Simulation summary

ordered AlP0.4As0.6 [Cm, monoclinic], V_Al^{0} (site 2 of 5), 30-atom cell, chemical potentials of the pure elements / DFT (PBEsol) / defect formation energy: 4.38 eV
ordered Sn0.1Si0.4Ge0.5 [Cm, monoclinic], Sn_Si^{0} (site 4 of 4), 30-atom cell, chemical potentials of the pure elements / r2SCAN meta-GGA / defect formation energy: 0.22 eV
ordered Ga0.25Al0.75N [P3m1, trigonal], V_Al^{0} (site 3 of 3), 32-atom cell, chemical potentials of the pure elements / PBE+D3(BJ) (remark: doubtful: it includes the strain energy of another functional's geometry) / defect formation energy: 9.38 eV
Cd3SSeTe [P3m1, trigonal], V_Te^{0} (site 2 of 2), 36-atom cell, chemical potentials of the pure elements / SevenNet-l3i5 (machine-learned potential) / defect formation energy: 2.11 eV